In3Se2S2 (0 0 1) (C2/m) (6.6 Å thick) was studied in HSE06 hybrid DFT, where its work function equals 4.68 eV. Within DFT (PBEsol), a (110)-oriented slab of SrCaMgP2 (thickness: approx. 8 Å, indexing: ordered cell, substitution: Cd for outermost Ca) is found to have a ⟨dNN⟩ of 2.622 Å, a vertical distance between the top and bottom atoms of 6.848 Å and a distance from a substituted site to the nearest host atom in the film of 2.470 Å. Ba3SrCu2O6 (C2) was studied in DFT-LDA (remark: doubtful: it includes the strain energy of another functional's geometry), where its mixing enthalpy with respect to Immm Ba2CuO3 and Immm Sr2CuO3 equals 18.81 meV atom⁻¹. SmMoO4 (I41/amd) was studied in r2SCAN meta-GGA, where its density of states N(E) averaged over approximately EF ± 0.4 eV equals 0.729 states/eV per atom, its spin polarization ratio near the Fermi energy equals 90.98 % and its largest local spin magnetic moment μ_spin equals 5.234 Bohr magnetons. Within HSE06 hybrid DFT, ordered Hf0.375Zr0.625N (P-1) is found to have a density of states N(E) averaged over approximately EF ± 0.4 eV of 0.262 states/eV per atom. YPt5Al2 (1 0 0) (I4/mmm) (4.1 Å thick) was studied in HSE06 hybrid DFT (remark: doubtful: it includes the strain energy of another functional's geometry), where its surface energy σ equals 1.74 J m⁻². Within r2SCAN+SOC, a neutral V_Ga center in BiGaO3 (Pnma) (vs. pure elements, 40 atoms/cell) is found to have a formation enthalpy of 6.16 eV. Within PBEsol+DMFT, a Ru_Rh center in skutterudite rhodium triphosphide (site fraction 1/8) is found to have a largest paramagnetic-state d-shell local moment at long times of 0.043 Bohr magnetons and an instantaneous d-shell moment (maximum over sites) of 1.359 Bohr magnetons.